Calculated properties

Within detailed balance with unit sticking on optB88-vdW//rev-vdW-DF2, cyclo[C(CHCH₂)CHCHCHCHCH](ads) on Mo(111) (remark: the same calculation in rev-vdW-DF2 missed its lab check on binding energies) is found to have a lg(k_des/s⁻¹) at T = 200 °C of -13.2, a lg(k_des/s⁻¹) at T = 300 °C of -7.6 and a lg(k_des/s⁻¹) at T = 400 °C of -3.7.
iodine adatom at the silicon-terminated (112) face of tetragonal MoSi₂ was studied in detailed balance with unit sticking on RPBE//rev-vdW-DF2 (remark: the same calculation in rev-vdW-DF2 missed its lab check on binding energies), where its lg(k_des/s⁻¹) at T = 200 °C equals -10.3, its lg(k_des/s⁻¹) at T = 300 °C equals -6.1 and its lg(k_des/s⁻¹) at T = 400 °C equals -3.2.
Within detailed balance with unit sticking on r2SCAN+rVV10//rev-vdW-DF2, CH3CH(CH3)CHC(CH3)CH3 adsorbed on Ru(0001) (remark: the same calculation in rev-vdW-DF2 missed its lab check on binding energies) is found to have a lg(k_des/s⁻¹) at T = 200 °C of 0.2, a lg(k_des/s⁻¹) at T = 300 °C of 3.5 and a lg(k_des/s⁻¹) at T = 400 °C of 5.8.